Simulation summary

| compound | symmetry | functional | remark | net magnetization [μ_B/atom] |
|---|---|---|---|---|
| tetragonal Ru$_{3}$MnTi$_{4}$ | P4/mmm, no. 123 | r2SCAN | the magnetic order is undecided | 0.14 |